SnGe₂SSe₂ (P3m1), (112̄0) facet, 5.9 Å thick film by r2SCAN+rVV10 -> ionization potential 4.7 eV